| Compound | Symmetry | System | Method | Remark | Result |
|---|---|---|---|---|---|
| GaBiV<sub>2</sub>O<sub>8</sub> | P-1, no. 2 | - | DFT (r2SCAN) | - | mean electron mass 2.31 m_e |
| PuSe<sub>2</sub> (plutonium diselenide) | P4/nmm, no. 129 | - | DFT (LDA) | doubtful: it includes the strain energy of another functional's geometry | energy of formation -1.33 eV/atom |
| zinc blende beryllium selenide | - | (111) biaxial strain, ε = -3% | hybrid DFT (HSE06) | - | volume 16.2 Å³/atom |
| TaTiCo<sub>6</sub> | I4mm, no. 107 | - | DFT (LDA) | - | density of states within about 0.2 eV of the Fermi level 1.287 states/eV per atom; spin polarisation near the Fermi level -33.30 %; largest spin moment on one atom 1.149 μB |